Computed values

## low-density a-InGaZnO4 model with ρ = 5.24 g·cm⁻³, O atom (bonded to 2 In and 1 Ga; to 3 In and 1 Ga without the defect; 3.06 Å from the defect) at an O vacancy (charge 0; the missing O was bonded to 2 In and 1 Ga; nearest metals In at 1.7 Å, In at 1.8 Å, Ga at 2.2 Å, Ga at 2.9 Å and In at 3.4 Å)
LAK on r²SCAN geometries results
remark: such values missed their lab check; a learned potential made the glass
quadrupole coupling C_Q of ¹⁷O: 4.56 MHz

## amorphous indium gallium zinc oxide with an atomic ratio of In:Ga:Zn = 2:1:2, O atom (bonded to 1 In, 1 Ga and 1 Zn; 2.21 Å from the defect) at an O vacancy holding one H (charge +1; as H on metal; the missing O was bonded to 2 Ga and 1 Zn; nearest metals Ga at 1.8 Å, Zn at 2.1 Å, Ga at 2.3 Å, Zn at 2.9 Å and In at 3.2 Å)
HSE06 on r²SCAN geometries results
remark: such values missed their lab check; a learned potential made the glass
quadrupole coupling C_Q of ¹⁷O: 4.81 MHz

## amorphous In-Ga-Zn oxide (In:Ga:Zn = 2:1:1), O atom (bonded to 2 In, 1 Ga and 1 Zn; 3.20 Å from the defect) at an O vacancy holding two H (charge +2; as one H on metal and a hydroxyl; the missing O was bonded to 1 In, 1 Ga and 2 Zn; nearest metals In at 1.8 Å, Zn at 2.0 Å, Zn at 2.2 Å, Ga at 2.4 Å and Zn at 3.6 Å)
r2SCAN meta-GGA results
remark: such values missed their lab check; a learned potential made the glass; the sign means little, as η is near 1
quadrupole coupling C_Q of ¹⁷O: -1.26 MHz
field-gradient asymmetry η: 0.95